Calculated properties

We ran r2SCAN+rVV10 on an unsupported (011) nanosheet comprising 8 cationic layers of orthorhombic Pbcn-HfO₂ (Miller indices referred to a 4.9 × 5.7 × 5.2 Å cell, 2 H₂O adsorbed per 38 Å² surface cell on each side) (remark: not checked against measurements; sensitive to the arrangement of H) and found that its interlayer relaxation between cation layers 1 and 2 relative to the bulk (numbered from the surface with the higher vacuum level) is -3.1 %, its interlayer relaxation between cation layers 2 and 3 relative to the bulk (numbered from the surface with the higher vacuum level) is 0.5 %, its interlayer relaxation between cation layers 3 and 4 relative to the bulk (numbered from the surface with the higher vacuum level) is 0.7 %, its interlayer relaxation between cation layers 4 and 5 relative to the bulk (numbered from the surface with the higher vacuum level) is -0.5 %, its interlayer relaxation between cation layers 5 and 6 relative to the bulk (numbered from the surface with the higher vacuum level) is 0.7 % and its interlayer relaxation between cation layers 6 and 7 relative to the bulk (numbered from the surface with the higher vacuum level) is 0.5 %.